Compound & Space group & System & Functional & Remark & Electron effective mass [m0] & experiment \\
\hline
Si2H7NS & Cc & +1.5% biaxial strain in the (001) plane & SCAN & - & 0.62 & - \\
monoclinic cesium rhodium fluoride (Cs3RhF6) & C2/m & - & mBJ & doubtful & 2.58 & - \\
Ga5Al3As8 & R3m & +1% uniaxial strain along [11-20] & EV93 & - & 0.09 & - \\
Rb2VBr2I4 & I4/mmm & - & HSE06 hybrid DFT & doubtful & 2.15 & - \\
monoclinic potassium gold cadmium sulfide (KAuCdS2) & P2/c & [100] axis strained uniaxially by +1% & r2SCAN meta-GGA & - & 0.43 & - \\
Li2BaSnO4 & I-42m & - & DFT (PBEsol) & - & 0.44 & - \\
rhombohedral lead cadmium tin telluride (Pb3CdSnTe5) & R3m & ε_biax = +1.6% in the (0001) plane & DFT (PBEsol) & doubtful & 0.12 & - \\
orthorhombic indium sulfide (InS) & Pnnm & [100] axis strained uniaxially by -1.5% & GLLB-SC & - & 0.46 & unstrained InS (orthorhombic, Pnnm): electron mass 0.4 m_e \\
Mg2Ti2Ir2InAl & P-4m2 & +1% biaxial strain in the (001) plane, other dimensions held & LAK & doubtful & 2.18 & - \\
cubic Hf1 K1 O6 Ti1 Y1 & F-43m & in the KLaHfTiO6 lattice & TASK & - & 0.62 & - \\
Xe & P63/mmc & - & r2SCAN+D3(BJ) & - & 0.40 & - \\
orthorhombic Al1 B1 N2 & Pca21 & - & DFT (PBEsol) & - & 0.66 & - \\
layered LiNbO2 & - & uniaxially strained by +3% along [1-100], zero transverse strain & HSE06 hybrid DFT & - & 1.20 & - \\
orthorhombic ordered In0.6Al0.4P0.6Sb0.4 & Imm2 & - & r2SCAN meta-GGA & - & 0.11 & - \\
tetragonal barium chromium oxide (BaCrO4) & I41/a & under an applied pressure of 5 GPa & HSE06 hybrid DFT & - & 3.26 & - \\
triclinic C16H11N3 & P-1 & under an applied pressure of 4 GPa & HSE06+D3 & doubtful & 3.61 & - \\